Calculated properties

Sr2CeNpN4 (P2/m)
functional: r²SCAN shifted to the HSE06 gap
refractive index at 589 nm (at 4° from a): 2.19
refractive index at 589 nm (nearly perpendicular to the ab plane): 2.44
refractive index at 589 nm (along b): 2.86

Ba2MnTeSe2 (Pnma)
functional: r²SCAN+rVV10 shifted to the HSE06 gap
refractive index at 589 nm (along a): 2.56
refractive index at 589 nm (along b): 2.65
refractive index at 589 nm (along c): 2.57